First-principles data

With HSE06, we obtain for interstitial H near the SiO2/GaN interfaces on both polar faces (2.2 Å inside GaN from interface 2, where its N face (000-1) meets SiO2, charge +1 geometry bonded to 1 N, charge -1 geometry bonded to 3 Ga) (remark: one site in one model; this method missed its lab check; includes rebonding) a ΔQ = (Σ m_i ΔR_i²)^½ between charge states +1 and -1 of 8.9 amu^½ Å.
Calculations on a Cd-for-Al substitution (Cd_{Al}) in wurtzite AlN (P6_3mc, no. 186) (total magnetization (μB): 1 for q = 0, 0 for q = -1) with DD-r2SCAN yield a ΔQ in the one-dimensional configuration coordinate diagram (0/-1) of 1.52 amu^½ Å and a largest single-atom relaxation between charge states 0 and -1 of 0.12 Å.
Calculations on interstitial hydrogen near the interfaces of SiO2 on the polar basal faces of 4H-SiC (2.0 Å into the amorphous SiO2 from interface 2, the C face, (000-1), of 4H-SiC against SiO2, bonded to 1 O at charge +1, bonded to 1 C at charge -1) with HSE06 (remark: one site in one model; its depth differs with its charge; this method missed its lab check; includes rebonding) yield a ΔQ = (Σ m_i ΔR_i²)^½ between charge states +1 and -1 of 8.3 amu^½ Å.
Calculations on a H–Mg defect pair (H_{i}–Mg_{Si}) in low quartz (SiO2) (N↑ − N↓ equivalent to 0 μB at q = +1 and 1 μB at q = 0, higher-lying local minimum at q = +1) with HSE06 (remark: it has rearranged away from the named sites) yield a ΔQ in the one-dimensional configuration coordinate diagram (+1/0) of 10.73 amu^½ Å and a largest single-atom relaxation between charge states +1 and 0 of 1.31 Å.
With HISS, we obtain for interstitial Zn in diamond-cubic Ge (Fd-3m) (net spin 1 μB at charge +1 and 0 μB at charge 0) a ΔQ in the one-dimensional configuration coordinate diagram (+1/0) of 0.48 amu^½ Å and a largest single-atom relaxation between charge states +1 and 0 of 0.01 Å.
Calculations on interstitial Ga (Ga_{i}) in beta-Ga2O3 (C2/m, no. 12) (total magnetization (μB): 1 for q = +2, 0 for q = +1) with HISS (remark: one charge is never the lowest (negative U)) yield a ΔQ in the one-dimensional configuration coordinate diagram (+2/+1) of 3.08 amu^½ Å and a largest single-atom relaxation between charge states +2 and +1 of 0.24 Å.
Calculations on a Hg-for-Si substitution (Hg_{Si}) in beta-Si3N4 (P6_3/m, no. 176) (total magnetization (μB): 2 for q = 0, 1 for q = -1) with r2SCAN yield a ΔQ in the one-dimensional configuration coordinate diagram (0/-1) of 1.29 amu^½ Å and a largest single-atom relaxation between charge states 0 and -1 of 0.10 Å.
With r2SCAN, we obtain for a vacancy–Bi defect pair (V_{Si}–Bi_{Si}) in diamond cubic Si (Fd-3m, no. 227) (total magnetization (μB): 1 for q = 0, 2 for q = -1) (remark: the spin is unsure; may be a broken-symmetry spin state) a ΔQ in the one-dimensional configuration coordinate diagram (0/-1) of 1.82 amu^½ Å and a largest single-atom relaxation between charge states 0 and -1 of 0.13 Å.
Calculations on an Ir-for-Al substitution (Ir_{Al}) in alpha-Al2O3 (total magnetization (μB): 1 for q = -3, 0 for q = -4) with HISS (remark: one charge is never the lowest (negative U); an unsure charge correction) yield a ΔQ in the one-dimensional configuration coordinate diagram (-3/-4) of 8.88 amu^½ Å and a largest single-atom relaxation between charge states -3 and -4 of 1.01 Å.
Calculations on near-interfacial H_i defect in an a-Al2O3/a-InGa3Zn2O8 stack (within amorphous InGa3Zn2O8, 6.4 Å off interface 1, attached to 1 O in charge state q = +1, to 2 Zn in charge state q = -1) with HSE06 (remark: one site in one model; one charge is only metastable; the glass itself may hold the carrier; this method missed its lab check; includes rebonding) yield a ΔQ = (Σ m_i ΔR_i²)^½ between charge states +1 and -1 of 12.2 amu^½ Å.
Calculations on V_O defect in the interface region of a-Hf0.5Zr0.5O2 on a-SiO2 (3.1 Å deep in the a-SiO2 layer measured from interface 1, bonded to 2 Si) with HSE06 (remark: one site in one model; a metastable level; a nearby site is lower; a lower state of another sort isn't counted; this method missed its lab check; includes rebonding) yield a ΔQ = (Σ m_i ΔR_i²)^½ between charge states +1 and 0 of 19.8 amu^½ Å.
Calculations on a vacancy–Li defect pair (V_{N}–Li_{Ga}) in wurtzite GaN (P6_3mc, no. 186) (N↑ − N↓ equivalent to 1 μB at q = 0 and 0 μB at q = -1, higher-lying local minimum at q = -1) with r2SCAN (remark: one charge is never the lowest (negative U)) yield a ΔQ in the one-dimensional configuration coordinate diagram (0/-1) of 3.56 amu^½ Å and a largest single-atom relaxation between charge states 0 and -1 of 0.25 Å.
Calculations on a W-for-Hf substitution (W_{Hf}) in ZrHfO4 (Pc, no. 7) (total magnetization (μB): 1 for q = -3, 0 for q = -4) with HSE06 yield a ΔQ in the one-dimensional configuration coordinate diagram (-3/-4) of 7.41 amu^½ Å and a largest single-atom relaxation between charge states -3 and -4 of 0.47 Å.
With DD-r2SCAN, we obtain for a Te-for-O substitution (Te_{O}) in monoclinic ZrO2 (P2_1/c, no. 14) (4-fold Zr-coordinated O site, mean distance 2.21 Å, total magnetic moment 0 μB for q = +6 and 1 μB for q = +5) (remark: it has rearranged away from the named sites; one charge is never the lowest (negative U); an unsure charge correction) a ΔQ in the one-dimensional configuration coordinate diagram (+6/+5) of 5.99 amu^½ Å and a largest single-atom relaxation between charge states +6 and +5 of 1.04 Å.
Calculations on As on Hf's site in monoclinic HfO2 (P21/c) (net spin 1 μB at charge -2 and 0 μB at charge -3) with DD-r2SCAN (remark: one charge is never the lowest (negative U); the same atoms are lower as another defect) yield a ΔQ in the one-dimensional configuration coordinate diagram (-2/-3) of 3.70 amu^½ Å and a largest single-atom relaxation between charge states -2 and -3 of 0.24 Å.
Calculations on a vacancy–Cl defect pair (V_{C}–Cl_{C}) in 4H-SiC (h-site C next to h-site C, N↑ − N↓ equivalent to 0 μB with defect charge +1 and 1 μB with defect charge 0) with HISS yield a ΔQ in the one-dimensional configuration coordinate diagram (+1/0) of 1.53 amu^½ Å and a largest single-atom relaxation between charge states +1 and 0 of 0.27 Å.
With HSE06, we obtain for interstitial H near the interface of SiO2 on Si(001) (model 2) (0.4 Å into the Si from interface 2, bonded to 2 Si at charge +1, bonded to 1 Si at charge -1) (remark: one site in one model; its depth differs with its charge; this method missed its lab check; includes rebonding) a ΔQ = (Σ m_i ΔR_i²)^½ between charge states +1 and -1 of 6.7 amu^½ Å.
With DD-r2SCAN, we obtain for a Ni-for-Si substitution (Ni_{Si}) in zinc-blende SiGe (chemically ordered alloy, total spin moment of 1 μ_B in the +1 charge state and 2 μ_B in the 0 charge state) (remark: the same atoms are lower as another defect; the spin is unsure) a ΔQ in the one-dimensional configuration coordinate diagram (+1/0) of 1.46 amu^½ Å and a largest single-atom relaxation between charge states +1 and 0 of 0.06 Å.
Calculations on an N vacancy near the interface of a Si3N4 layer on the polar faces of Al0.25Ga0.75N (interface 2, Al0.25Ga0.75N (000-1) (N face)/amorphous Si3N4, d = 4.0 Å into the Si3N4, site bonded to 3 Si atoms) with HSE06 (remark: one site in one model; the defect moves or rebonds away from this site; this method missed its lab check; includes rebonding) yield a ΔQ = (Σ m_i ΔR_i²)^½ between charge states +1 and -1 of 5.8 amu^½ Å.
Calculations on an Al-for-In substitution (Al_{In}) in bixbyite In2O3 (at the In site with 6 O neighbors (average distance 2.19 Å), spin moment 1 μB in the +1 charge state and 0 μB in the 0 charge state, with the 0 charge state in a metastable structure) with r2SCAN yield a ΔQ in the one-dimensional configuration coordinate diagram (+1/0) of 2.09 amu^½ Å and a largest single-atom relaxation between charge states +1 and 0 of 0.18 Å.
Calculations on a vacancy–N defect pair (V_{O}–N_{O}) in ZnGaInO4 (P2/m, no. 10) (cation-ordered structure, O site coordinated by 2 Ga + 2 Zn (mean distance 1.99 Å) and O site coordinated by 2 Ga + 2 Zn (mean distance 2.03 Å), total magnetic moment 1 μB for q = 0 and 0 μB for q = -1) with DD-r2SCAN (remark: one charge is never the lowest (negative U)) yield a ΔQ in the one-dimensional configuration coordinate diagram (0/-1) of 4.44 amu^½ Å and a largest single-atom relaxation between charge states 0 and -1 of 0.34 Å.
With HSE06, we obtain for an N vacancy near the interface of a Si3N4 layer on the polar faces of GaN (GaN(0001)/a-Si3N4, Ga face, interface 1, 1.2 Å into a-Si3N4, site coordinated by 1 Ga + 2 Si) (remark: one site in one model; the glass itself may hold the carrier; this method missed its lab check; includes rebonding) a ΔQ = (Σ m_i ΔR_i²)^½ between charge states +3 and +1 of 9.1 amu^½ Å.
Calculations on Si on Ga's site next to a vacancy of As in zinc-blende GaAs (F-43m) (net spin 1 μB at charge +1 and 0 μB at charge 0) with r2SCAN (remark: one charge is never the lowest (negative U)) yield a ΔQ in the one-dimensional configuration coordinate diagram (+1/0) of 2.74 amu^½ Å and a largest single-atom relaxation between charge states +1 and 0 of 0.24 Å.
With DD-r2SCAN, we obtain for a Ga-for-P substitution (Ga_{P}) in zinc-blende InP (F-43m, no. 216) (total magnetization (μB): 2 for q = +2, 3 for q = +1) (remark: one charge is never the lowest (negative U); the same atoms are lower as another defect; the spin is unsure) a ΔQ in the one-dimensional configuration coordinate diagram (+2/+1) of 5.03 amu^½ Å and a largest single-atom relaxation between charge states +2 and +1 of 0.38 Å.
With HSE06, we obtain for a near-interface interstitial H atom in the pseudomorphic Al0.25Ga0.75N-on-GaN(0001) stack (GaN side of interface 1 ((0001) Ga face, adjoining Al0.25Ga0.75N), distance 5.3 Å, bonded neighbors 1 N for charge +1 and 3 Ga for charge -1) (remark: one site in one model; this method missed its lab check; includes rebonding) a ΔQ = (Σ m_i ΔR_i²)^½ between charge states +1 and -1 of 7.6 amu^½ Å.
Calculations on an N vacancy near the interface of pseudomorphic Al0.5Ga0.5N on GaN(0001) (1.0 Å into the Al0.5Ga0.5N from interface 1, the Ga face, (0001), of GaN against Al0.5Ga0.5N, at a site bonded to 1 Al + 3 Ga) with HSE06 (remark: one site in one model; this method missed its lab check) yield a ΔQ = (Σ m_i ΔR_i²)^½ between charge states +3 and +1 of 7.4 amu^½ Å.
Calculations on O-vacancy defect near the interface between Al2O3 and Ge(001) (in a-Al2O3 at a distance of 1.4 Å from interface 1, where the upper Ge(001) surface meets Al2O3, position coordinated to 1 Al and 1 Ge) with HSE06 (remark: one site in one model; includes a wider rearrangement of the stack; not converged with the cell's size; a lower structure may be missing; this method missed its lab check; includes rebonding) yield a ΔQ = (Σ m_i ΔR_i²)^½ between charge states +2 and 0 of 28.7 amu^½ Å.